Computed values

crystal & symmetry & case & method & remark & result \\
\hline
slab model of the orthorhombic Pbcn HfO2 (111) surface (free-standing, 8 cation layers) & - & Miller indices referred to a 4.9 × 5.7 × 5.2 Å cell, clean surface & r2SCAN on r2SCAN+rVV10 geometries & not checked against measurements; it may have no barrier to the lower form; only metastable & surface energy (mean of both faces) 1.49 J/m2; energy relative to the bulk monoclinic (P21/c) phase 371.8 meV per cation; magnitude of the difference between its faces' vacuum levels 0.00 eV \\
Bi on Ta's site in amorphous TaB2 & - & mean over sites & RPBE on r2SCAN geometries & not checked against measurements; a learned potential made the glass; other atoms move most in some hops; only 2 sites gave a value; sites were chosen for an easy hop of the host's atom & barrier to hop into a neighbouring Ta vacancy 1.02 eV \\
ordered In0.25Al0.75As & P-43m & Ru_In defect, ordered alloy & r2SCAN with HSE06 band edges & - & highest stable charge 1 e \\
gaseous Zr(SiH3)(NMe2)3⁻ & - & doublet, anion of: tris(dimethylamido)(silyl)zirconium & ωB97X-D3(BJ) & - & Hirshfeld charge on the Zr atom 0.43 e; Hirshfeld charge on the silyl ligand -0.47 e; least positive Hirshfeld charge on one dimethylamido ligand -0.35 e; most positive Hirshfeld charge on one dimethylamido ligand -0.29 e; Hirshfeld spin population on the Zr atom 0.73; Hirshfeld spin population on the silyl ligand 0.13 \\
gaseous [InCl3]2 & - & name: indium trichloride dimer & G0W0@ωB97X-D3(BJ)//ωB97X-D3(BJ) & - & binding energy of occupied level 1 (counted from the highest, with levels of like energy grouped) 12.1 eV \\
MFM capacitor at V = 0 (film: Pca21 Hf0.5Zr0.5O2 (001), both electrodes: W (110)) & - & film thickness 8 cation layers, ordered cations, bcc W constrained to the film's in-plane lattice, abrupt junctions, one domain, P vs. cubic fluorite, top interface fully Sc-substituted in its last cation plane and deficient by 1/2 O per cation of that plane, P toward the bottom electrode & PBEsol on r2SCAN+rVV10 geometries & not checked against measurements & out-of-plane electric field in the film (negative if it opposes the polarization) -2.1 MV/cm \\
amorphous mixed oxide of indium, gallium and zinc in the atomic proportions 2:1:3 & - & undefected & r2SCAN meta-GGA & such values missed their lab check, which had only other elements; a learned potential made the glass & mean size of the quadrupole coupling C_Q of ¹¹⁵In (mean over 7 quenched samples) 201 MHz; mean size of the quadrupole coupling C_Q of ¹¹⁵In (lowest of 7 quenched samples) 181 MHz; mean size of the quadrupole coupling C_Q of ¹¹⁵In (highest of 7 quenched samples) 226 MHz; scatter (1σ) of the mean size of the quadrupole coupling C_Q of ¹¹⁵In (over 7 quenched samples) 15 MHz \\
F-doped 2H-WS2 (P63/mmc) with 1% of S sites substituted (3.7×10²⁰ cm⁻³) & - & bulk layered crystal, periodic array of neutral dopants, at the undoped r2SCAN+rVV10 lattice, site symmetry m & r2SCAN+rVV10 & not checked against measurements; another form is close in energy, and other methods may prefer it & mean linear lattice strain if the cell were freed -0.041 %; lattice strain along c if the cell were freed -0.025 %; lattice strain perpendicular to c if the cell were freed -0.050 %; linear lattice strain per dopant density -1.13 Å³; calculated change in the band gap from the dopants' lattice strain alone -0.001 eV \\
4H polytype of SiC (P6₃mc) with vanadium substituted for 2.78% of its silicon atoms (1.3×10²¹ dopants per cm³) & - & neutral impurity under periodic boundary conditions, cubic-like (k) site surrounded by 4 C, site-symmetry group m (Cs), cell held at the undoped r2SCAN lattice, without spin-orbit coupling & r2SCAN meta-GGA & not checked against measurements; another form is close in energy, and other methods may prefer it & shift on doping of the lowest level into which the conduction band edge splits (minority spin) -0.219 eV; spectral weight of the lowest level into which the conduction band edge splits (minority spin) 45 %; shift on doping of the second-lowest level into which the conduction band edge splits (minority spin) 0.124 eV; spectral weight of the second-lowest level into which the conduction band edge splits (minority spin) 46 % \\
gaseous InCl(NEt2) & - & name: chloro(diethylamido)indium & CCSD(T)//ωB97X-D3(BJ) & not checked against measurements; the ion is at best metastable & adiabatic ionization energy 6.89 eV \\
Si–O bond cleavage by HF in the low-k organosilicate cluster model Si(CH3)(OH)2-OSiH3 in aqueous solution & - & with 1 more explicit water and 1 M etchant, adduct-forming associative path & ωB97M-V/SMD//B3LYP-D4 & this method missed its lab check; the change with temperature is unreliable & Gibbs energy barrier at 80 °C (largest rise from the reactants or any minimum reached first) 95.3 kJ/mol; log10 of the Eyring rate per bond in s⁻¹ (80 °C, 1 mol/L of etchant) -1.2 \\
HfS2 (P-3m1) with Cl on 5.56% of the S sites (1.7×10²¹ cm⁻³) & - & bulk layered crystal, periodic array of neutral dopants, at the undoped r2SCAN+rVV10 lattice, no spin-orbit coupling & TASK on r2SCAN+rVV10 geometries & not checked against measurements & Fermi level above the conduction band edge (undoped host with as many electrons in jellium) 0.189 eV \\
ordered In0.5Al0.5P & P-4m2 & Mo_Al defect & r2SCAN meta-GGA & - & Bader charge of the Mo atom (defect charge +1) 1.09 e; Bader charge of the Mo atom (defect charge -1) 0.82 e \\
Ir(Me-amd)(CO)2 adsorbed on Ir(111) precovered with 6.2 CN per nm² & - & 1.61 nm² cell, Me-amd: N,N'-dimethylacetamidinate & optB88-vdW//rev-vdW-DF2 & the same calculation in rev-vdW-DF2 missed its lab check on clean surfaces; the layer rearranges into a higher form than its reference, and a lower one may exist; the search may have missed a lower arrangement of the layer; it binds differently on the clean surface & change in adsorption energy from the clean surface (positive if weaker) -0.84 eV \\
HfZrO4 & Pc & La on Zr's site next to Sc on Hf's site, polar orthorhombic phase, Hf and Zr in alternate (001) planes, charge 0 & r2SCAN meta-GGA & such values missed their lab check & initial-state O 1s binding-energy shift from the perfect crystal (one atom 1.4 Å from the defect's centre) 2.96 eV; initial-state O 1s binding-energy shift from the perfect crystal (one atom 2.1 Å from the defect's centre) -0.12 eV; initial-state O 1s binding-energy shift from the perfect crystal (one atom 2.2 Å from the defect's centre) -0.18 eV; initial-state O 1s binding-energy shift from the perfect crystal (one atom 2.6 Å from the defect's centre) -0.28 eV; initial-state O 1s binding-energy shift from the perfect crystal (one atom 2.7 Å from the defect's centre, the lower in value of 2 sorts there) -0.20 eV; initial-state O 1s binding-energy shift from the perfect crystal (one atom 2.7 Å from the defect's centre, the higher in value of 2 sorts there) 2.70 eV \\
Ru2Al3 & I4/mmm & vacancy-mediated hafnium diffusion, Hf substituting for Ru together with an Ru vacancy as the initial state, whose lowest-energy solute-vacancy complex places Hf on an Al site & r2SCAN meta-GGA & not checked against measurements; an upper bound; activation energies built on it missed their lab check & migration barrier (within the (001) plane) 3.16 eV; upper bound on the migration barrier (in all three dimensions) 6.93 eV; top of the highest hop in which the guest moves (above the lowest guest-vacancy pair) 1.79 eV \\